Simulation summary

r2SCAN+rVV10 predicts that the band of the antisymmetric Mo-O stretch of O bonded to Hf and Mo (mixed with the bend of OH bonded to two Hf; the lower in wavenumber of 2 such; one mode per cell) at the reacting site after the step O-H* + O-MoO2Cl* → (O)2MoO2* + HCl (earlier: MoO2Cl2 binds at O-H and loses Cl as HCl) on hydroxylated m-HfO2(-111) with 2.3 terminal and 2.3 bridging OH groups per nm² (cell covering 1.3 square nanometres) (remark: other bonds also changed, which the equation doesn't show; the product may have lower forms) has an average length of the stretching bonds of 1.821 Å, a longitudinal Cartesian force constant between the bonded atoms of 25.7 eV/Å² and a proportion of the band due to the named motion of 41 %.
r²SCAN predicts that the 12 non-hydroxyl O atoms (those within 4 Å of the defect) at interstitial H (charge +1; as a hydroxyl; nearest metals Zn at 2.5 Å, Zn at 2.5 Å, In at 2.7 Å, In at 3.0 Å and In at 3.0 Å) in amorphous In-Zn oxide (In:Zn = 1:1) (remark: not checked against measurements; a learned potential made the glass; without the cell's charged background, about 0.2 eV higher per unit of positive charge) has a mean O 1s binding energy shift in the initial-state approximation, relative to the same atoms without the defect of 0.04 eV.
PBEsol gives diffusion of the pair of substitutional Ta and a vacancy on Si sites along the (114)[1-10] symmetric tilt grain boundary in C11b MoSi2 (remark: not checked against measurements; may depend on the cell's width) a migration energy along [1-10] of 2.89 eV and a minimum migration barrier over directions, relative to the bulk value of 1.65 eV.
r2SCAN+rVV10 predicts that a chromium-for-antimony substitution (CrSb) in stibnite antimony trisulfide in Pnma, orthorhombic (at the 4c position, 5 × S at ⟨d⟩ = 2.70 Å) (remark: this charge state isn't settled) has a nearest-neighbor Cr-S distance (charge state +3) of 2.04 Å and an off-center displacement of Cr (charge state +3) of 0.82 Å.
binary-encounter-Bethe (BEB) theory on G0W0 levels//ωB97X-D3(BJ) predicts that gaseous [LiBr]2 (name: lithium bromide dimer) (remark: not checked against measurements) has an incident electron energy at maximum ionization cross section of 54 eV.
r²SCAN gives hydrogen in an interstitial position (H_i) in nickel disilicide in Fm-3m, cubic (most favorable position, H surrounded by 8 Si and 6 Ni atoms) a closest H-Si contact of 2.28 Å, a closest H-Ni contact of 2.74 Å and a distance from H to the nearest ideal Si lattice site of 2.33 Å.
r2SCAN ΔSCF on r2SCAN+rVV10 geometries gives a surface Ge atom (bonded to O, Ge and 2 Si; 2.8 Å below the adsorbate-free surface's top heavy atom) beside reacted F2 (split into 2 × F (on Si)) on Si0.5Ge0.5(100), with OH on each dimer's Si and H on its Ge, on alternate sides of the row (coverage 0.82 per nm²) (remark: one random arrangement of the alloy; a 3p hole stands in for the 3d one; other products may be lower) a Ge 3d5/2 binding energy (referenced to the vacuum level of the adsorbate-free surface, calibrated to one measured line) of 34.07 eV, a Ge 3d5/2 BE shift from the substrate signal of 0.76 eV, an initial-state contribution to the Ge 3d5/2 core-level shift relative to the substrate peak of 0.51 eV and a final-state (screening) contribution to the Ge 3d5/2 binding energy shift from the substrate line of 0.25 eV.
PBEsol ΔSCF on r2SCAN+rVV10 geometries gives a C atom (bonded to 3 H and Al; one of 2 alike) of intact adsorbed AlMe3 on clean Ge(100)-p(2×2) with buckled dimers (θ = 0.78 nm⁻²) (remark: its lab check passed, but had no case like this; at best metastable, as a reacted form is lower) a C 1s binding energy (referenced to the vacuum level of the adsorbate-free surface, calibrated to one measured line) of 288.29 eV.